DFT results

According to DFT-LDA, 3R graphite (C) (under 3 GPa) has a computed band gap Eg of 0.00 eV. Experimentally, C (diamond, Fd-3m) at ambient pressure has a band gap of 5.33 eV (298 K). According to HSE06 hybrid DFT, AlSc₂N₃ (C2/m) (strained +2.25% in shear between [010] and [100]) has a computed band gap Eg of 1.38 eV. According to r2SCAN meta-GGA, Ga2SbS4 (I4/m) (remark: doubtful: a missing or small moment may come from starting with too little spin, or none) has a computed band gap Eg of 0.00 eV. According to GGA-PBEsol, CuMgKSe₂ (P2/c) (under 4 GPa) has a computed band gap Eg of 1.72 eV.